DFT results

heavily zinc-doped InAs (F-43m, 1.1×10²¹ dopant atoms/cm³ on 6.25% of the indium sites), uncharged dopants in a regular array, lattice held at its r2SCAN+rVV10 size and shape before doping, -43m symmetry at the dopant / DFT (r2SCAN) (remark: not checked against measurements) / mean Zn nearest-neighbour bond length: 2.483 Å / shift of Zn away from its nominal lattice site: 0.00 Å / avg. NN bond length of the replaced host atom (undoped): 2.634 Å